DFT results

r2SCAN meta-GGA predicts that Er$_2$Si$_2$O$_7$ in P2$_1$/c (remark: without LO-TO splitting) has a highest phonon wavenumber at q = 0 (without LO–TO splitting) of 1138 cm^-1.
r²SCAN+U predicts that Mn3O4 in I41/amd (at 600 K) has a κ$_L$,a of 7.6 W/m·K, a lattice thermal conductivity κ$_l$ in the b direction of 7.6 W/m·K and a phonon thermal conductivity parallel to c of 4.0 W/m·K.
r²SCAN with spin–orbit coupling predicts that electrons in BiSrF$_5$ in C2/c has a maximum PF/τ at 300 K of 8.5 ×10¹⁰ W/(m K² s), a maximum PF/τ at 600 K of 15 ×10¹⁰ W/(m K² s) and a maximum PF/τ at 900 K of 20 ×10¹⁰ W/(m K² s).
HSE06 with spin–orbit coupling gives AgTlSe in Pnma an undoped thermopower at 600 K with ∇T along a of -300 μV K⁻¹, an undoped thermopower at 900 K with ∇T along a of -161 μV K⁻¹, a thermopower S (undoped, b direction, 600 K) of -298 μV K⁻¹, a thermopower S (undoped, b direction, 900 K) of -236 μV K⁻¹, a Seebeck tensor component S$_{cc}$ at 600 K without doping of -386 μV K⁻¹ and a Seebeck tensor component S$_{cc}$ at 900 K without doping of -289 μV K⁻¹.
r2SCAN meta-GGA gives TiNa$_2$OS$_2$ in P2$_1$/c (at 300 K) a κ$_L$,a of 1.7 W/m·K, a lattice thermal conductivity κ$_l$ in the b direction of 1.7 W/m·K and a phonon thermal conductivity parallel to c of 3.5 W/m·K.
r²SCAN with spin–orbit coupling predicts that electrons in MgAlO(PO4) in P21/c has a Seebeck coefficient S at T = 600 K and doping concentration 1e+18 cm⁻³ of -491 μV K⁻¹, a Seebeck coefficient S at T = 600 K and doping concentration 1e+19 cm⁻³ of -296 μV K⁻¹ and a Seebeck coefficient S at T = 600 K and doping concentration 1e+20 cm⁻³ of -122 μV K⁻¹.
r2SCAN meta-GGA gives TiSnP$_2$O$_8$ in P2$_1$/m a maximum phonon frequency of 1278 cm^-1, a frequency of the highest longitudinal optical (LO) mode at the Γ point of 1278 cm^-1, an average phonon wavenumber of 478 cm^-1, a Debye temperature Θ$_D$ based on the mean phonon frequency ⟨ω⟩ of 918 K, a largest phonon band gap of 196 cm^-1 and a zero-point energy (ZPE) of 89.0 meV/atom.
r2SCAN meta-GGA predicts that ZnS in P3m1 (at 600 K) has a cubic-to-harmonic force ratio in percent at classical thermal displacements of 29, a percentage contribution of four-phonon processes to the scattering of heat-carrying phonons of 30 and a wave-like tunneling share of κ$_L$ in percent of 4.